First-principles data

We ran DFT (PBE) on TiRuO3 (No. 161) and found that its mean atomic volume is 10.4 Å^3/atom.
We ran DFT (r2SCAN) on SnMgS2 (No. 187) and found that its calculated Eg^dir is 0.769 eV.
We ran optB88-vdW on LuNi2Si2 (No. 139) and found that its lowest zone-center optical phonon frequency (negative if imaginary) is 68.65 cm^-1.
We ran DFT (PBEsol) on MnPO4 (No. 63) (+2% biaxial strain in the (001) plane, other dimensions held) (remark: doubtful: it includes the strain energy of another functional's geometry) and found that its E_strain is 9.869 meV atom⁻¹.
When SiGe (P3m1) is calculated with optB88-vdW, the Voigt–Reuss–Hill shear modulus is 54.76 GPa, the Young's modulus (Voigt–Reuss–Hill average) is 130.7 GPa, the single-crystal elastic constant C11 is 150.9 GPa, the single-crystal elastic constant C12 is 38.11 GPa and the single-crystal elastic constant C13 is 23.57 GPa.
When ScGe2SbS5 (P3m1) (+1% biaxial strain in the (0001) plane) is calculated with rev-vdW-DF2 (remark: doubtful), the harmonic average of the effective mass of holes over crystal directions is 1.268 m_e.
When SrCu2N2 (No. 10) is calculated with DFT (PBE), the N(E) within ~0.2 eV of EF is 0.721 states/eV per atom.
We ran MEAM (force field) on MnFe2Co (No. 166) and found that its mean atomic volume is 11.8 Å^3/atom.
When PbSnAs2 (R3m) is calculated with PBE+D3(BJ), the mean atomic volume is 33.6 Å^3/atom.
When In2Ge2O7 (No. 227) (at 2 GPa) is calculated with DFT (PBEsol), the lowest zone-center optical phonon frequency (negative if imaginary) is 61.59 cm^-1, the average electronic part of the relative permittivity is 4.712, the n_avg (long-wavelength limit, mean over directions) is 2.171 and the optical birefringence (extraordinary minus ordinary) is 0.000.
We ran DFT (PBEsol) on YAl2GaN4 (I4/mmm) (remark: doubtful: it includes the strain energy of another functional's geometry) and found that its E_f is -0.90 eV atom⁻¹.
When ZrMo2ReS8 (No. 156) is calculated with PBE+D3(BJ), the largest on-site spin moment is 0.338 μB.